DFT results

β-Ga$_{2}$O$_{3}$, Ge-on-Ga substitution, tetrahedrally coordinated Ga site, charge state +1 by HSE06 => shortest Ge–O distance around Ge (×3) 1.77 Å, Ge–O bond-stretching stiffness for each of the 3 O atoms closest to Ge 20.1 eV/Å², 4th shortest Ge–O interatomic distance 1.79 Å, bond-stretching force constant k between Ge and its 4th closest O atom 17.7 eV/Å²
α-Al2O3 (R-3c), Ge on Al's site, charge -3, Ge relaxed off the site by HSE06 => d(Ge–O) for the 3 closest O neighboring Ge or its starting site 2.05 Å, Ge–O stretching force constant for the 3 nearest O atoms among the neighbors of Ge and of its initial site 6.4 eV/Å², d(Ge–O) for the 4th–6th nearest O atoms among those neighbouring Ge or its original site 2.72 Å, Ge–O stretching force constant for the 4th to 6th nearest O among the neighbors of Ge and of its initial site 2.2 eV/Å²
wurtzite BeO (P63mc), Ge on Be's site, neutral by HSE06 => shortest Ge–O distance around Ge (×3) 1.92 Å, Ge–O bond-stretching stiffness for each of the 3 O atoms closest to Ge 11.8 eV/Å², 4th shortest Ge–O interatomic distance 2.28 Å, bond-stretching force constant k between Ge and its 4th closest O atom 2.4 eV/Å²
rock-salt MgO, Ge-on-Mg substitution, charge state +2 by HSE06 => shortest Ge–O distance around Ge (×6) 1.94 Å, Ge–O bond-stretching stiffness for each of the 6 O atoms closest to Ge 4.6 eV/Å²